Calculated properties

PtGeSb [#14] / DFT-r2SCAN / L* 78 / CIELAB a* (+ red, − green) -1 / b* (CIELAB color) -4 / chroma (C*ab) 4
Th₅PSe₄ [#139] / r²SCAN+rVV10 / L* 80 / CIELAB a* (+ red, − green) 2 / b* (CIELAB color) 44 / chroma (C*ab) 44
TmPtAs [#194] / DFT-r2SCAN / L* 71 / CIELAB a* (+ red, − green) 5 / b* (CIELAB color) 3 / chroma (C*ab) 5
Ca₄Te₃ [#166] / r²SCAN+rVV10 / L* 55 / CIELAB a* (+ red, − green) -7 / b* (CIELAB color) 8 / chroma (C*ab) 11
ScHf₄Zr₄ [#139] / DFT-r2SCAN / L* 78 / CIELAB a* (+ red, − green) 2 / b* (CIELAB color) 4 / chroma (C*ab) 5
Mn₆NiRh [#123] / DFT-r2SCAN / L* 82 / CIELAB a* (+ red, − green) -2 / b* (CIELAB color) 4 / chroma (C*ab) 5
BaIrAl₃ [#74] / DFT-r2SCAN / L* 75 / CIELAB a* (+ red, − green) -1 / b* (CIELAB color) -2 / chroma (C*ab) 2
La₃Pd₂In₃ [#12] / DFT-r2SCAN / L* 80 / CIELAB a* (+ red, − green) -1 / b* (CIELAB color) 10 / chroma (C*ab) 10
CaLaInAl [#216] / DFT-r2SCAN / L* 86 / CIELAB a* (+ red, − green) -4 / b* (CIELAB color) -1 / chroma (C*ab) 4
Mg₃Rh₄Ge [#139] / DFT-r2SCAN / L* 78 / CIELAB a* (+ red, − green) -1 / b* (CIELAB color) 2 / chroma (C*ab) 3
Sc₃Mg₄Au₄ [#71] / DFT-r2SCAN / L* 83 / CIELAB a* (+ red, − green) -3 / b* (CIELAB color) 10 / chroma (C*ab) 10
LaMg₂Ag₄ [#139] / DFT-r2SCAN / L* 85 / CIELAB a* (+ red, − green) -3 / b* (CIELAB color) 8 / chroma (C*ab) 9
Hf2Pd4In3 [P-3m1] / DFT-r2SCAN / L* 73 / CIELAB a* (+ red, − green) 0.00 / b* (CIELAB color) 2 / chroma (C*ab) 2
Sc₂ZrNi₄Ge₂Si₂ [#71] / DFT-r2SCAN / L* 76 / CIELAB a* (+ red, − green) -3 / b* (CIELAB color) 3 / chroma (C*ab) 5
TiMn2Al5 [I4/mmm] / DFT-r2SCAN / L* 79 / CIELAB a* (+ red, − green) -1 / b* (CIELAB color) 3 / chroma (C*ab) 3
Y₂RuRh [#225] / DFT-r2SCAN / L* 71 / CIELAB a* (+ red, − green) 5 / b* (CIELAB color) 7 / chroma (C*ab) 8